DFT results

We ran rSCAN on hexagonal ordered Hf₀.₅Ti₀.₅As₀.₅P₀.₅ (P6̄m2, hexagonal) and found that its density of states within about 0.2 eV of the Fermi level is 0.305 states/eV per atom.

We ran GGA-PBEsol on hexagonal Ga₃Mg₃Pd₂Pt (P6̄2m, hexagonal) and found that its density of states within about 0.2 eV of the Fermi level is 0.403 states/eV per atom.

We ran optB88-vdW on hexagonal Ag₃Al₂Zn₃ (P6̄2m, hexagonal) and found that its density of states within about 0.2 eV of the Fermi level is 0.325 states/eV per atom.

We ran DFT-LDA on NiAs-type NbS (P63/mmc) (+3% biaxial strain in the (10-10) plane, other dimensions held) and found that its density of states within about 0.2 eV of the Fermi level is 0.713 states/eV per atom, its mean Fermi velocity is 4.886 10⁵ m/s, its energy relative to the unstrained cell is 37.77 meV/atom and its mean in-plane stress, positive in tension is 12.61 GPa.

When L12 Rh₃Ta (Pm3̄m, cubic) ([001] axis strained uniaxially by +1.2%) is calculated with HSE, the density of states within about 0.2 eV of the Fermi level is 0.338 states/eV per atom, the mean Fermi velocity is 6.941 10⁵ m/s, the energy relative to the unstrained cell is 2.264 meV/atom and the uniaxial stress, positive in tension is 4.135 GPa.

When trigonal Rh₃SbZn₂ (P3̄m1, trigonal) ([112̄0] axis strained uniaxially by +3%) is calculated with r²SCAN, the density of states within about 0.2 eV of the Fermi level is 0.515 states/eV per atom and the uniaxial stress, positive in tension is 5.224 GPa.

We ran GGA-PBEsol on Zn3Si (Pmmm) (on the lattice of Cu3Si) and found that its density of states within about 0.2 eV of the Fermi level is 0.264 states/eV per atom, its mean Fermi velocity is 13.63 10⁵ m/s, its Drude plasma energy (mean over directions) is 11.99 eV and its resistivity times mean free path, ρλ (mean over directions) is 5.544 10⁻¹⁶ Ω m².

When orthorhombic zirconium digermanide (Fddd, orthorhombic) is calculated with GGA-PBEsol, the density of states within about 0.2 eV of the Fermi level is 0.323 states/eV per atom, the Drude plasma energy (mean over directions) is 5.318 eV and the resistivity times mean free path, ρλ (mean over directions) is 13.80 10⁻¹⁶ Ω m².

We ran HISS on LuTaP2 (P63/mmc) and found that its density of states within about 0.2 eV of the Fermi level is 0.039 states/eV per atom.

When NaCl-type chromium monocarbide (-0.8% biaxial strain parallel to (110)) is calculated with optB88-vdW, the density of states within about 0.2 eV of the Fermi level is 0.971 states/eV per atom, the mean Fermi velocity is 2.532 10⁵ m/s, the spin polarisation near the Fermi level is 53.48 % and the largest spin moment on one atom is 1.489 μB.

When hexagonal AlGeSc (P6̄2m, hexagonal) is calculated with OFR2, the density of states within about 0.2 eV of the Fermi level is 0.416 states/eV per atom.

We ran AM05 on cubic Ir₃Nb (Pm3̄m, cubic) ((001) biaxial strain, ε_∥ = +2.25%, ε_⊥ = 0) and found that its density of states within about 0.2 eV of the Fermi level is 0.432 states/eV per atom, its mean Fermi velocity is 5.688 10⁵ m/s, its energy relative to the unstrained cell is 34.65 meV/atom and its mean in-plane stress, positive in tension is 16.14 GPa.

We ran GGA-PBEsol on rhombohedral In₂Pt₃Te₂ (R3̄m, rhombohedral) and found that its density of states within about 0.2 eV of the Fermi level is 0.365 states/eV per atom, its shear modulus (Hill average) is 33.01 GPa, its Young's modulus (Hill average) is 88.39 GPa, its elastic constant C11 is 160.2 GPa, its elastic constant C12 is 80.48 GPa and its elastic constant C13 is 59.83 GPa.

When cubic PdSbSn (F4̄3m, cubic) (lattice fixed to that of NiSnSb) is calculated with sX-LDA, the density of states within about 0.2 eV of the Fermi level is 0.496 states/eV per atom and the mean Fermi velocity is 8.499 10⁵ m/s.

When orthorhombic Au₃Ta (Pmmn, orthorhombic) is calculated with r²SCAN, the density of states within about 0.2 eV of the Fermi level is 0.314 states/eV per atom.

When tetragonal Cd₄PbSeTe₄ (I4/mmm, tetragonal) (lattice fixed to that of PbSn₄SeTe₄) is calculated with DFT-LDA, the density of states within about 0.2 eV of the Fermi level is 0.448 states/eV per atom.